DFT results

## Mg2SrAs2 (P-3m1), O substitutional on As (O(As))
r2SCAN+rVV10 with HSE06 band edges results
emission width at 300 K (hole capture at charge 0): 0.36 eV

## ThOSe (P4/nmm), interstitial O
r2SCAN with HSE06 band edges results
remark: further charges may be stable
emission width at 300 K (hole capture at charge -2): 0.39 eV

## K2Te (Fm-3m), K vacancy defect (Vac(K))
r2SCAN+rVV10 with HSE06 band edges results
remark: further charges may be stable
emission width at 300 K (electron capture at charge 0): 0.36 eV

## MgSr2TeO6 (C2/m), Sb substitutional on Te (Sb(Te))
r2SCAN with HSE06 band edges results
remark: further charges may be stable
emission width at 300 K (electron capture at charge 0): 0.69 eV

## thortveitite (Sc2Si2O7) (C2/m), F on O's site, site 8j at 0.24 0.16 0.21
r2SCAN with HSE06 band edges results
emission width at 300 K (hole capture at charge 0): 0.73 eV

## M'-type TaYO4, F substitutional on O (F(O)), site 4g at 0.25 0.08 0.6
r2SCAN with HSE06 band edges results
remark: further charges may be stable
emission width at 300 K (hole capture at charge 0): 0.66 eV

## TiTlLi3S4 (P-43m), antisite Ti on the Li sublattice (Ti(Li))
r2SCAN+rVV10 with HSE06 band edges results
emission width at 300 K (hole capture at charge 0): 0.32 eV

## VYO4 (Cmcm), Zr substitutional on Y (Zr(Y))
r2SCAN with HSE06 band edges results
remark: further charges may be stable
emission width at 300 K (hole capture at charge 0): 0.75 eV

## Al4SiC4 (P6_3mc), C self-interstitial (C(i))
r2SCAN with HSE06 band edges results
remark: further charges may be stable
emission width at 300 K (hole capture at charge 0): 0.49 eV

## orthorhombic Mo3Sc2O12, O self-interstitial (O(i))
r2SCAN with HSE06 band edges results
remark: further charges may be stable
emission width at 300 K (hole capture at charge -2): 0.72 eV

## Al4Sb3As (P-43m), Sb on Al's site
r2SCAN+rVV10 with HSE06 band edges results
remark: further charges may be stable
emission width at 300 K (hole capture at charge 0): 0.18 eV

## chalcopyrite AlLiTe2, N substitutional on Te (N(Te))
r2SCAN+rVV10 with HSE06 band edges results
remark: further charges may be stable
emission width at 300 K (electron capture at charge 0): 0.44 eV